We ran DFT-r2SCAN on the (111) face of iron cobalt boride Fe₃Co₂B₂ (space group Cmmm) and found that its surface energy is 2.4 J/m2. When the (331) face of calcium palladium boride Ca₂Pd₆B (space group Fm-3m) is calculated with DFT-r2SCAN, the surface energy is 1.5 J/m2.